Calculated properties

[r2SCAN+rVV10] superlattice of alternating rutile TiO2 and GeO2 layers in the (001) orientation, 3:1 cation layers per repeat, no external stress (remark: not checked against measurements): energy relative to 0.75 rutile TiO2 + 0.25 rutile GeO2 = 62.7 meV per formula unit
[r2SCAN+rVV10] rutile-structured TiO2 with Ti-site Ge substitution (2 in 8 f.u.), single quasirandom atomic arrangement, relaxed to σ_ij = 0 (remark: not checked against measurements): energy relative to 0.75 rutile TiO2 + 0.25 rutile GeO2 = 62.3 meV per formula unit